With a constant relaxation time in r²SCAN with spin-orbit coupling, we obtain for half-Heusler TiPtGe (temperature: 300, doping: 20) a Seebeck coefficient at 300 K and an electron concentration of 10²⁰ cm⁻³ in the constant relaxation time approximation of -161 μV K⁻¹ and a CRTA Seebeck coefficient α at a p-type carrier density of 10²⁰ cm⁻³ and 300 K of 198 μV K⁻¹.
With a constant relaxation time in r²SCAN with spin-orbit coupling, we obtain for orthorhombic palladium silicide Pd3Si (space group Pnma, No. 62) (temperature: 300, doping: 20) a Seebeck coefficient at 300 K and an electron concentration of 10²⁰ cm⁻³ in the constant relaxation time approximation of -7 μV K⁻¹ and a CRTA Seebeck coefficient α at a p-type carrier density of 10²⁰ cm⁻³ and 300 K of -7 μV K⁻¹.
Calculations on orthorhombic barium platinum boride Ba2PtB10 (space group Pbam, No. 55) (temperature: 300, bands: hse06, doping: 20) with Boltzmann transport at a constant relaxation time (r²SCAN's bands fitted to HSE06's, with spin-orbit coupling) yield a Seebeck coefficient at 300 K and an electron concentration of 10²⁰ cm⁻³ in the constant relaxation time approximation of -80 μV K⁻¹, a conductivity effective mass at an electron concentration of 10²⁰ cm⁻³ and 300 K of 0.33 m_0, an n-type Nv*K* at 300 K and a carrier density of 10²⁰ cm⁻³ of 2.5, a (S²σ)_max for electron doping (CRTA, τ = 10 fs, T = 300 K) of 5.5 μW/(cm K²), an n-type PF_max (best axis, 300 K, τ = 10 fs) of 8.2 μW/(cm K²) and a best-to-worst-axis S²σ ratio at 300 K, at the electron concentration that maximises the best-axis S²σ of 4.0.